alpha-quartz silica (space group P3_221, No. 154), substitutional aluminum impurity at the silicon site paired with a copper interstitial defect (Al_Si–Cu_i), charge +1, spin 1/2, about C1 symmetry, nucleus: Cu with 3 O at 1.86 to 1.99 Å, part of the defect and with the most spin by r²SCAN on HSE06 geometries (remark: not checked against measurements) => copper-63 quadrupolar coupling constant 61.7 MHz
diamond cubic silicon (space group Fd-3m, No. 227), substitutional zinc paired with a copper interstitial defect (Zn_Si–Cu_i), charge 0, spin 1/2, about Cs symmetry, nucleus: Cu with 1 Zn at 2.32 Å and 7 Si at 2.52 to 2.89 Å, part of the defect, 2.53 Å from the atom with the most spin by DD-PBE0 on HSE06 geometries (remark: not checked against measurements; the sign means little, as η is near 1) => copper-63 quadrupolar coupling constant -8.23 MHz
wurtzite zinc oxide (space group P6_3mc, No. 186), substitutional copper impurity at the zinc site paired with a substitutional fluorine impurity at the oxygen site (Cu_Zn–F_O), charge +1, spin 1/2, about Cs symmetry, nucleus: Cu with 3 O at 1.87 to 1.90 Å, part of the defect and with the most spin by HSE (remark: not checked against measurements) => copper-63 quadrupolar coupling constant 68.4 MHz, electric field gradient asymmetry parameter 0.41